First-principles data

Within DFT-HSE06, AuSbTe (C2/c, no. 15) is found to have a calculated E_gap of 0.79 eV.
Within DFT-r2SCAN, a 2D form of TiMo₂S₅Se (Cm, no. 8) (1-layer slab) is found to have a calculated E_gap of 0.24 eV.
The (100) surface of ScPd₇As₂ (I4/mmm, no. 139) (8.0 Å thick film) was studied in HISS, where its calculated E_gap equals 0.00 eV.
Within HISS, the (100) surface of orthorhombic SrNbO₃ (8.5 Å thick film) is found to have a calculated E_gap of 0.00 eV.